Computed values

- gas-phase dissociative ionization e⁻ + Mg(vinyl)Cl → Mg(vinyl)⁺ + Cl + 2 e⁻: B2GP-PLYP-D3(BJ)//ωB97X-D3(BJ) (remark: not checked against measurements) 0 K thermochemical threshold energy 11.50 eV